Compound & Space group & System & Functional & Result & lab value \\
\hline
InB3P4 & P-43m & on the lattice of GaB3P4 & AM05 & B$_{0}$ 166 GPa & - \\
zinc-blende SiGe & F$\bar{4}$3m, no. 216 & - & DFT-HSE06 & calculated bandgap 1.1 eV & Si0.5Ge0.5 (alloy, amorphous): optical gap = 1.43 eV (film, hydrogenated a-Si,Ge:H, about 50 at.% Ge, magnetron sputtered, Tauc plot) \\